Nb3P6TeO24 (space group R3) by r²SCAN -> effective density of valence states at 300 K 6.2e+20 per cm³, distance to the next valence band of its spin 2.58 eV, distance to the valence top of the other spin 2.66 eV
CoCr2SeS3 (space group Imm2, #44) by r²SCAN -> effective density of valence states at 300 K 2.6e+19 per cm³, distance to the next valence band of its spin 0.00 eV, distance to the valence top of the other spin 0.03 eV
Eu2ZnO2BrCl (space group I4mm, #107) by r²SCAN -> effective density of valence states at 300 K 1.2e+21 per cm³, distance to the next valence band of its spin 0.00 eV, distance to the valence top of the other spin 1.97 eV
Cs2WF6 (space group P-3m1) by r2SCAN+U -> effective density of valence states at 300 K 1.7e+21 per cm³, distance to the next valence band of its spin 0.00 eV
BiZnCrO5 (space group P2_1/c, #14) by r2SCAN+U -> effective density of valence states at 300 K 3.7e+20 per cm³, distance to the next valence band of its spin 0.00 eV, distance to the valence top of the other spin 1.52 eV
PdS2O6F2 (space group P-3, #147) by r2SCAN+rVV10 -> effective density of valence states at 300 K 4.1e+20 per cm³, distance to the next valence band of its spin 0.24 eV, distance to the valence top of the other spin 0.64 eV
Y2VO5 (space group C2/c, #15) by r2SCAN+U -> effective density of valence states at 300 K 3.8e+20 per cm³, distance to the next valence band of its spin 0.00 eV, distance to the valence top of the other spin 2.53 eV
CsBiVCl6 (space group P312, #149) by r2SCAN+U+rVV10 -> effective density of valence states at 300 K 7.4e+20 per cm³, distance to the next valence band of its spin 0.05 eV, distance to the valence top of the other spin 1.92 eV
C8H2Cu2N12O (space group C2/c) by r2SCAN+rVV10 -> effective density of valence states at 300 K 3.1e+20 per cm³, distance to the next valence band of its spin 0.39 eV, distance to the valence top of the other spin 0.41 eV
BaIrF6 (space group R-3, #148) by r²SCAN -> effective density of valence states at 300 K 1.2e+21 per cm³, distance to the next valence band of its spin 0.00 eV, distance to the valence top of the other spin 0.29 eV
C6H13Cl3CoN2 (space group P2_1, #4) by r2SCAN+rVV10 -> effective density of valence states at 300 K 9.7e+20 per cm³, distance to the next valence band of its spin 0.00 eV, distance to the valence top of the other spin 0.68 eV
K2CuH2F8 (space group P2_1/c, #14) by r²SCAN -> effective density of valence states at 300 K 5.6e+20 per cm³, distance to the next valence band of its spin 0.00 eV, distance to the valence top of the other spin 0.45 eV